Compound	Symmetry	System	Theory	DOS near EF (about ±0.2 eV) [states/eV per atom]
MgZr2Au3	-	thin (101)-oriented layer, ~12 Å thick ({301} of the parent tetragonal lattice)	BLYP	0.821
LaHfNbN3	P21/m	(100) surface, film 5.6 angstroms in thickness	DFT-r2SCAN	0.453